First-principles data

[DFT-PBEsol] GaSe, 2D form (remark: without LO-TO splitting): highest-frequency Γ mode without LO–TO splitting = 306 cm⁻¹
[GFN1-xTB (tight binding)] Nb2WMoSe8 (space group Pmm2, no. 25) (remark: without LO-TO splitting): highest-frequency Γ mode without LO–TO splitting = 287 cm⁻¹
[PET-OMAD-S+D3(BJ) (machine-learned potential)] BiSbSe3, 2D form (remark: without LO-TO splitting): highest-frequency Γ mode without LO–TO splitting = 216 cm⁻¹
[MACE-MPA-0+D3(BJ) (machine-learned potential)] Cs2BaPbI6 (space group P4/mmm, no. 123) (remark: without LO-TO splitting): highest-frequency Γ mode without LO–TO splitting = 150 cm⁻¹